When a 2D sheet of molybdenum disulfide (uniaxial strain of -1.6% in the sheet plane, transverse to the shortest primitive vector) is calculated with HSE06, the VBM depth below vacuum is 6.31 eV.
When a 2D sheet of SnAsSe (at the lattice parameters of GeAsSe) is calculated with r2SCAN+rVV10, the VBM depth below vacuum is 5.44 eV.
We ran PBEsol+D3(BJ) on a 2D sheet of bismuth bromide and found that its VBM depth below vacuum is 7.04 eV.
We ran optB86b-vdW on a 2D sheet of BiSbSe2Te (isotropic in-plane strain of +1%) and found that its VBM depth below vacuum is 5.84 eV.
When a sheet of Mo3S4Te2 (+1.6% uniaxial strain along a shortest lattice vector, other dimensions held) is calculated with PBEsol (remark: doubtful), the VBM depth below vacuum is 4.85 eV.
When a 2D sheet of hafnium disulfide is calculated with r²SCAN, the VBM depth below vacuum is 6.73 eV.
When a 2D sheet of nickel platinum oxide (NiPtO4) (isotropic in-plane strain of +4%) is calculated with PBEsol, the VBM depth below vacuum is 7.25 eV.
We ran PBEsol+D3(BJ) on a 2D sheet of BiSbTe3 and found that its VBM depth below vacuum is 4.97 eV.